Simulation summary

At the DD-r2SCANH level, InBr2Cl [P1, No. 1] shows a calculated E_gap of 5.16 eV. According to HISS, Fe6InPb5 [Imm2] has a calculated E_gap of 0.00 eV. According to PBE0, AlIn3Mg2O8 [R-3m, No. 166] has a calculated smallest valence-to-conduction band gap at the same k-point of 4.488 eV. At the PBEsol+D3 level, N [P42/mnm] shows a volume per atom of 19.3 Å³/atom. According to Hartree-Fock, Al2Cu2SeSTe2 [C2, No. 5] (-1.5% [010] uniaxial strain) has a calculated E_gap of 7.76 eV. According to GGA-PBEsol, ordered CdS0.25Se0.75 [Pmmm, No. 47] (remark: without LO-TO splitting) has a highest optical phonon frequency at Γ of 204 cm-1. According to GGA-PBEsol, SnPd2Ba [R-3m, No. 166] (constrained to the BaRh2Sn lattice) has an electronic density of states near the Fermi level (within about 0.2 eV) of 0.597 states/eV per atom and an avg. Fermi velocity v_F of 5.887 10⁵ m/s. At the r2SCAN meta-GGA level, Bi2AuRuO6 [R3, No. 146] (remark: doubtful) shows a lowest zone-center optical phonon frequency (negative if imaginary) of 32.37 cm-1. At the HSE06 hybrid DFT level, Ag2LiAsTeSe3 [P1] shows an effective mass of electrons of 0.18 m_e. At the HSE06 hybrid DFT level, CuAuF6 [R-3, No. 148] (remark: doubtful) shows a calculated E_gap of 0.56 eV. According to GGA-PBEsol, Cu2RhPt [Cmmm, No. 65] (constrained to the PtAgCu2 lattice) has a magnetization M of 0.00 μB per atom. At the r2SCAN meta-GGA level, BaLi2Se2 [P-3m1, No. 164] shows an effective mass of electrons of 0.63 m_e. At the HSE12s level, Ga5N2As2Sb [R3m, No. 160] shows a calculated E_gap of 0.00 eV. At the SOGGA level, NbTaVC3 [P4mm, No. 99] shows an E_form of -0.56 eV per atom. According to HISS+SOC, ordered Si0.5Sn0.5 [R-3m, No. 166] has a calculated smallest valence-to-conduction band gap at the same k-point of 1.069 eV. According to r2SCAN meta-GGA, Al3Ga5Si4O20 [P1] has an effective mass of electrons of 0.41 m_e. According to DFT-LDA, Rh2W [Cmcm, No. 63] has a volume per atom of 13.8 Å³/atom. At the MS-B86bl level, ReRbCl6 [R-3, No. 148] shows a calculated E_gap of 0.00 eV. According to OFR2, Ga3InPSb3 [Pmm2, No. 25] has an E_form of -0.18 eV per atom. According to GGA-PBEsol, Zn2CdMgTe4 [I-42m, No. 121] has an elastic Debye temperature θ_D of 191.9 K. At the PET-OMat-S (machine-learned potential) level, Al4NbSc [F-43m, No. 216] shows a lowest zone-center optical phonon frequency (negative if imaginary) of 141.1 cm-1. According to HSE06+D3(BJ), Bi3YSe4F4 [P3m1, No. 156] has a hole effective mass (harmonic mean over directions) of 1.010 m_e, a Hill shear modulus of 22.99 GPa, a modulus of elasticity (Hill average) of 58.24 GPa, a c11 of 127.2 GPa, a c12 of 55.26 GPa and a c13 of 24.32 GPa. According to GGA-PBEsol, Hf2BiNaO6 [R3, No. 146] (+2% [11-20] uniaxial strain) (remark: without LO-TO splitting) has a highest optical phonon frequency at Γ of 777 cm-1. At the RPA@r2SCAN level, Sn3ZnO4 [Amm2] shows an E_form of -1.36 eV per atom. According to r2SCAN+D3(BJ)-ATM, SrMgCuSi2 [I-4m2] has an electronic density of states near the Fermi level (within about 0.2 eV) of 0.222 states/eV per atom. According to PET-OMat-S (machine-learned potential), Ir3RuSr8 [Pm-3m, No. 221] (remark: doubtful: the cell and its end members may not have kept one structure) has an enthalpy of mixing ΔH_mix from the Fm-3m end members Sr2Ir and Sr2Ru of -2.473 meV per atom. At the LAK level, MgK2I4 [I4/mmm, No. 139] shows a calculated E_gap of 3.01 eV. According to HSE06 hybrid DFT, Fe2Rh6AlGa3 [I4mm] has a volume per atom of 13.4 Å³/atom. According to DD-r2SCANH+SOC, BeHg2Zn2Te5 [R3m] has a calculated E_gap of 0.94 eV. According to GGA-PBEsol, GdMnCo4 [F-43m] (remark: not the ground state) has a density ρ of 9.246 g cm⁻³, a mean nearest-neighbor separation of 2.549 Å, an a of 6.852 Å and an avg. NN distance at the Gd site (16 neighbors) of 2.874 Å. According to r2SCAN0, In3BP3Sb [Amm2, No. 38] has a calculated E_gap of 1.83 eV. At the DFT-LDA level, In5CoY [P4/mmm, No. 123] shows an electronic density of states near the Fermi level (within about 0.2 eV) of 0.376 states/eV per atom.